Computed values

rev-vdW-DF2 gives Al(C2H5)(dmap)* → Al(C2H5)* + dmap* on the Al-terminated NiAl(100) surface (dmap: 1-dimethylamino-2-propoxide) a d(Al–O) at the transition state for the bond being cleaved of 2.77 Å, a transition-state imaginary-mode wavenumber with immobile slab atoms, sign dropped of 111 1/cm and a ZPE(TS) − ZPE(reactant state) of -0.03 eV.

rev-vdW-DF2 predicts that the reaction Al(N(CH3)2)2(hfac)* → Al(N(CH3)2)2* + hfac* on Al/Cu-terminated η2-CuAl(001) (axes b < c < a) (hfac: hexafluoroacetylacetonate) (remark: the barrier may be too low, as DFT didn't follow the whole path) has a d(Al–O) at the transition state for the bond being cleaved of 2.69 Å, a transition-state imaginary-mode wavenumber with immobile slab atoms, sign dropped of 50 1/cm, a Bader charge on the adsorbate in the transition state (net) of -2.22 e and a ZPE(TS) − ZPE(reactant state) of -0.02 eV.

rev-vdW-DF2 gives the reaction Al(hfac)* → Al* + hfac* on Al/Cu-terminated θ-CuAl2(101) (hfac: hexafluoroacetylacetonate) (remark: a much lower path may exist) a d(Al–O) at the transition state for the bond being cleaved of 2.29 Å, a transition-state imaginary-mode wavenumber with immobile slab atoms, sign dropped of 66 1/cm, a Bader charge on the adsorbate in the transition state (net) of -1.22 e and a ZPE(TS) − ZPE(reactant state) of -0.05 eV.